1. monoclinic In9Al3P2Sb10 (Cm): BEEF-vdW (remark: doubtful: it includes the strain energy of another functional's geometry) formation energy -0.1 eV per atom
2. orthorhombic SnHfS3Se (Imm2): PET-OMAD-S (machine-learned potential) formation energy -0.9 eV per atom
3. cubic BiZnCu (F-43m): PET-MAD-S 1.6 (machine-learned potential) formation energy 0.1 eV per atom
4. orthorhombic BiIn2SbO8 (Immm): SevenNet-0 (machine-learned potential) formation energy -1.3 eV per atom
5. tetragonal La2H5 (I41/amd): MS1 (remark: doubtful: it includes the strain energy of another functional's geometry) formation energy -0.7 eV per atom
6. cubic BiAuAs (P213): BEEF-vdW (remark: doubtful: it includes the strain energy of another functional's geometry) formation energy 0.1 eV per atom
7. monoclinic ZnAu2CuBa4 (Cm): PET-OMAD-S (machine-learned potential) formation energy -0.3 eV per atom
8. ZnAlNO (Pca21): HSE06 formation energy -1.6 eV per atom
9. monoclinic TiCuTlSe3 (P21/m): LDA (remark: doubtful: it includes the strain energy of another functional's geometry) formation energy -0.7 eV per atom
10. AgHg2BSe4 (I-4): r2SCAN formation energy -0.2 eV per atom
11. tetragonal TaHfGe (P4/nmm): rev-vdW-DF2 (remark: doubtful: it includes the strain energy of another functional's geometry) formation energy -0.5 eV per atom
12. hexagonal CuKTe (P63/mmc): PBEsol formation energy -0.6 eV per atom